Simulation summary

## tetragonal Ni2CaP2 (I4/mmm)
DFT (LDA) results
density of states within about 0.2 eV of the Fermi level: 0.436 states/eV per atom